rev-vdW-DF2 gives CH$_2$CH(CH$_2$)O* → CH$_2$CHCH$_2$* + O* on Rh(100) a C-O separation at the saddle point for the dissociating bond of 1.99 angstrom, a rigid-slab imaginary frequency at the first-order saddle point, given as a positive number of 437 cm^-1, a net adsorbate charge at the transition state from Bader analysis of -0.67 e and a zero-point vibrational energy correction to the forward reaction barrier of -0.07 eV.